Calculations on the reaction CH3C(O)NC* → CH3CO* + CN* on Ru(0001) with RPBE//rev-vdW-DF2 yield an E_a from the adsorbed reactant of 1.29 eV.
With rev-vdW-DF2, we obtain for the dissociation of adsorbed SiH₃N(CH₃)₂ into adsorbed SiH₂N(CH₃)₂ and H on Mo(111) (remark: this method missed its lab check; it probably has a faster way to split) an E_a from the adsorbed reactant of 0.02 eV and a transition-state energy relative to the gas-phase reactant of -2.26 eV.